Simulation summary

When the (100) CdBiS2Br surface (No. 12) (19.9 Å thin film) is calculated with PBEsol, the electron affinity is 4.14 eV.

We ran r²SCAN on the (11-20) In5N2As3 surface (No. 160) (4.0 Å thin film) and found that its electron affinity is 3.76 eV.

We ran PBE+D3(BJ) on a 2D sheet of InGaSe2 (No. 186) (N = 2 layers) (remark: doubtful) and found that its electron affinity is 4.34 eV.

When the (100) YNbO4 surface (No. 4) (15.3 Å thin film) is calculated with HSE03, the electron affinity is 3.95 eV.

We ran PBE+D3(BJ) on a 2D sheet of rhombohedral Sb2Se3 (1L nanosheet) and found that its electron affinity is 4.78 eV. Measurements on Sb2Se3 (Pnma) find an electron affinity of 4.15 eV.

When a 2D sheet of In6TeSe2S3 (No. 8) (1L nanosheet) is calculated with PBE+D4 (remark: doubtful), the electron affinity is 4.58 eV.

When the (110) surface of ZnO (F-43m) (8.2 Å film) is calculated with PBE0@PBE, the electron affinity is 4.34 eV. In the lab, ZnO (P63mc) shows an electron affinity of 4.17 eV (from conduction band minimum versus vacuum).

When the (010) In3AlGa2P3As3 surface (No. 8) (6.1 Å thin film) is calculated with PBEsol, the electron affinity is 4.84 eV.

When the (10-10) surface of wurtzite AlN (P63mc) (8.1 Å film) is calculated with HSE06, the electron affinity is 2.73 eV. Experiment gives AlN (wurtzite, P63mc) an electron affinity of 1.9 eV (298 K).

We ran HSE06@PBE on a 2D sheet of 2H-WTe2 (N = 4 layers) and found that its electron affinity is 3.38 eV.

We ran rVV10 on the (010) Sc4InN5 surface (No. 71) (4.6 Å thin film) and found that its electron affinity is 3.02 eV.

We ran LDA on a 2D sheet of Hf3S5Te and found that its electron affinity is 5.24 eV.